First-principles data

Within DFT-LDA, ordered Cd₀.₂₅Hg₀.₇₅S (P-43m, no. 215) (remark: doubtful: it includes the strain energy of another functional's geometry) is found to have a mixing energy relative to HgS and CdS in the F-43m structure of 3.095 meV per atom.